DFT results

8H-ZnS [P63mc], -1.5% biaxial strain in the (10-10) plane, other dimensions held by SevenNet-l3i5+D3(BJ) (machine-learned potential) => strain energy 4.973 meV atom⁻¹, average of the two in-plane principal stresses (tension taken as positive) -2.811 GPa